First-principles data

r²SCAN+U run on Cs2Li2NiF6 (C2/m, no. 12) finished: average Bader volume of Cs = 29.4 Å³, average Bader volume of Li = 3.0 Å³, average Bader volume of Ni = 9.4 Å³, average Bader volume of F = 14.8 Å³
r²SCAN+rVV10 run on Rb2ZrBr2Cl4 (I4/mmm, no. 139) finished: me* = 1.90 m_e